Computed values

1. bcc Nb(111)/trigonal SrZn2P2(0001) interface: r2SCAN+rVV10 closest atomic contact across the interface 2.47 Å, interface dipole potential -0.138 eV
2. InGaAs (In fraction 0.25)/Al0.1875Ga0.8125As0.625P0.375 heterojunction on GaAs(001): HSE06+SOC electron barrier from In0.25Ga0.75As into Al0.1875Ga0.8125As0.625P0.375 0.546 eV, hole barrier from In0.25Ga0.75As into Al0.1875Ga0.8125As0.625P0.375 0.324 eV, calculated energy gap of In0.25Ga0.75As 0.950 eV, calculated energy gap of Al0.1875Ga0.8125As0.625P0.375 1.82 eV